Computed values

HSE06 on r²SCAN geometries predicts that GaAs (F-43m) with Sc on 3.12% of the Ga sites (6.9×10²⁰ cm⁻³) (periodic array of neutral dopants, at the undoped r2SCAN lattice, no spin-orbit coupling) (remark: not checked against measurements) has a mean energy of the second-lowest Sc d level in the conduction band relative to the VBM of 2.60 eV, a minimum energy of the second-lowest Sc d band within the conduction band, measured from the valence-band edge of 2.60 eV, a maximum energy of the second-lowest Sc d level within the conduction band above the VBM of 2.60 eV, a filling of the second-lowest scandium d level in the conduction band of 0.0 % and a Sc weight of the second-lowest Sc d level in the CB of 48 %.